Calculated properties

[rev-vdW-DF2] 4-atom palladium cluster supported on β-Si3N4(10-10) bearing 4.5 NH2 and 4.5 NH per square nanometre, lowest-energy geometry found, no chemical reaction with the support (remark: the same calculation in r2SCAN+rVV10 missed its lab check): E_form per atom (vs. bulk metal) = 1.64 eV, average energy per atom needed to remove all atoms of the cluster from the surface to vacuum as free atoms = 2.39 eV, fragmentation energy into adsorbed clusters of 2 and 2 atoms = 1.94 eV
[GGA-PBEsol] Nb_6 on fully CH3-terminated Si(111) (one CH3 on each top Si atom), lowest-energy geometry found, no chemical reaction with the support (remark: the same calculation in r2SCAN+rVV10 missed its lab check; may include a change of the surface itself; rests on an intact structure that is metastable against reacting with the surface): E_form per atom (vs. bulk metal) = 2.88 eV, fragmentation energy into adsorbed clusters of 4 and 2 atoms = 6.13 eV, fragmentation energy into adsorbed clusters of 3 and 3 atoms = 6.42 eV